First-principles data

crystal & space group & functional & result \\
\hline
TiLu$_{2}$O$_{5}$ & No. 63 & r2SCAN & enthalpy of formation -3.6 eV/atom \\
NpAg$_{3}$Se$_{4}$ & No. 12 & r2SCAN & silver 4d occupation number per atom 9.8; occupied Ag 4d band centre relative to E$_{F}$ -3.92 eV; neptunium 6d occupation number per atom 2.3; neptunium 5f occupation number per atom 4.0; occupied Np 5f band centre relative to E$_{F}$ -1.38 eV; selenium 4p occupation number per atom 4.6 \\
Zn$_{2}$Ni$_{3}$Ta & No. 123 & r2SCAN & real part ε$_{1}$ of the complex permittivity for 633 nm light -8.5; imaginary part of the relative permittivity at 633 nm 18 \\
Ga$_{2}$AgCu$_{2}$Sc & No. 164 & r2SCAN & volume 16 Å^3/atom \\
WNi4Ir & F-43m & r2SCAN & tungsten 5d occupation number per atom 5.0; occupied W 5d band centre relative to E$_{F}$ -3.46 eV; nickel 3d occupation number per atom 8.8; occupied Ni 3d band centre relative to E$_{F}$ -2.44 eV; iridium 5d occupation number per atom 8.0; occupied Ir 5d band centre relative to E$_{F}$ -3.47 eV \\
TcRb$_{2}$OCl$_{5}$ & No. 107 & r2SCAN+rVV10 & in-plane (ab) hole effective mass 1.9 m_e \\
SeS2 & C2 & r2SCAN+rVV10 & selenium 4p occupation number per atom 4.0; occupied Se 4p band center relative to the valence band maximum -3.00 eV; sulfur 3p occupation number per atom 4.1; occupied S 3p band center relative to the valence band maximum -3.47 eV \\
MnSiB & No. 11 & HSE06 & largest sphere-integrated Mn moment magnitude 2.05 μ_B \\
CsH5I2O6F4 & P21/c & r2SCAN & electron DOS effective mass 2.9 m_e; effective density of states in the conduction band at 300 K 1.3e+20 cm⁻³; CB1–CB2 separation 0.00 eV; m$_{h}$ 2.0 m_e; DOS effective mass m*$_{DOS}$ (holes) 2.8 m_e; effective density of states for holes at T = 300 K 1.2e+20 cm⁻³ \\
Bi2SeSI2 & Pm & r2SCAN with spin–orbit coupling & SOC-corrected r2SCAN band gap 0.89 eV \\
UGaF$_{6}$ & No. 225 & r2SCAN+U shifted to the HSE06 gap & optical absorption edge at 10 μm⁻¹ (direct transitions only) 3.68 eV; direct-transition absorption coefficient α(589 nm) 0.00 per μm; ideal PCE at 0.5 μm absorber thickness (direct transitions only) 0.9 % \\
Fe2HfF8 & I-42m & r2SCAN+U & dE_g/dP -2.6 meV/GPa; calculated band-gap deformation potential dE_g/d ln V 0.32 eV; calculated direct band gap deformation potential ∂E$_{g}$,dir/∂ln V 0.32 eV; d ln μ/d ln V of the magnetic moment μ 0.03; incompressibility K 121 GPa \\
Cu$_{2}$CaK$_{2}$Br$_{6}$ & No. 12 & r2SCAN+rVV10 & volume 30 Å^3/atom \\
Ga$_{3}$CuCa$_{3}$Si$_{2}$ & No. 189 & r2SCAN & R(450 nm) 57 %; R(550 nm) 64 %; R(633 nm) 60 %; R(650 nm) 58 % \\
Au$_{3}$CuY$_{3}$ & No. 44 & r2SCAN & d$_{NN}$(Cu–Au) 2.47 Å; Au–Au nearest-neighbor distance 2.84 Å; d$_{NN}$(Y–Cu) 2.85 Å; d$_{NN}$(Y–Au) 2.97 Å \\
Tl6SBr4 & P4/mnc & r2SCAN+rVV10 & electron effective mass 0.36 m_e \\